* reaction Ru(EtCp)(dmpd)* → Ru(cyclo[C(CHCH3)CHCHCHCH])(dmpd)* + H* on Ru(0001), dmpd: 2,4-dimethylpentadienyl: RPBE//rev-vdW-DF2 E_TS relative to the gas-phase reactant 1.18 eV